Computed values

gas-phase dissociative ionization e⁻ + Si(CH2SiMe3)Cl3 → SiCl3 + CH2SiMe3⁺ (rearranged) + 2 e⁻ / B2GP-PLYP-D3(BJ)//ωB97X-D3(BJ) (remark: not checked against measurements) / thermodynamic threshold (T = 0 K): 10.49 eV